| formula | system | theory | remark | result |
|---|---|---|---|---|
| amorphous Ga-Zn oxide (Ga:Zn = 2:1) | O atom (bonded to 3 Ga; 3.26 Å from the defect) at interstitial H (charge -1; as a hydroxyl; nearest metals Zn at 2.4 Å, Ga at 2.4 Å, Ga at 2.4 Å, Zn at 2.5 Å and Ga at 2.6 Å) | r2SCAN | such values missed their lab check; a learned potential made the glass; metals trap two of the electrons; includes a lasting rearrangement of the glass | ¹⁷O C_Q 6.34 MHz; asymmetry parameter η of the electric field gradient tensor 0.24 |
| amorphous GaZnO_x (Ga/Zn = 5/1) | O atom (bonded to 2 Ga and 1 Zn; 2.28 Å from the defect) at interstitial H (charge +1; as a hydroxyl; nearest metals Ga at 2.4 Å, Ga at 2.4 Å, Ga at 2.8 Å, Ga at 3.0 Å and Ga at 3.1 Å) | LAK on r²SCAN geometries | such values missed their lab check; a learned potential made the glass | ¹⁷O C_Q 4.95 MHz |
| amorphous Ga-Zn oxide (Ga:Zn = 1:1) | O atom (bonded to 2 Ga and 1 Zn; 3.30 Å from the defect) at interstitial H (charge +1; as a hydroxyl; nearest metals Zn at 2.3 Å, Ga at 2.3 Å, Zn at 2.4 Å, Ga at 2.6 Å and Ga at 2.6 Å) | HSE06 on r²SCAN geometries | such values missed their lab check; a learned potential made the glass | ¹⁷O C_Q 4.17 MHz |
| amorphous In-Ga-Zn-O (In:Ga:Zn = 1:1:2) | O atom (bonded to 1 In, 1 Ga and 2 Zn; 3.92 Å from the defect) at an O vacancy (charge 0; the missing O was bonded to 1 In and 2 Zn; nearest metals Zn at 1.9 Å, Zn at 2.0 Å, Ga at 2.7 Å, In at 2.7 Å and Zn at 3.5 Å) | HSE06 on r²SCAN geometries | such values missed their lab check; a learned potential made the glass | ¹⁷O C_Q -3.10 MHz |